DFT results

Task: estimate the the RPA on formation and cohesion (on r2SCAN's orbitals) result for FeGe (space group P4/mmm).
Answer: cohesive energy by the RPA 3.91 eV per atom and formation energy by the RPA 0.132 eV per atom

Q: What does the RPA on formation and cohesion (on r2SCAN's orbitals) give for Ba4Zn (space group I4/mmm)?
A: The cohesive energy by the RPA is 1.71 eV per atom and the formation energy by the RPA is -0.055 eV per atom.

Task: estimate the the RPA on formation and cohesion (on r2SCAN's orbitals) result for antiperovskite Ni3InN.
Answer: cohesive energy by the RPA 4.10 eV per atom

Task: estimate the the RPA on formation and cohesion (on r2SCAN's orbitals) result for ilmenite CdTiO3 (space group R-3).
Answer: cohesive energy by the RPA 5.07 eV per atom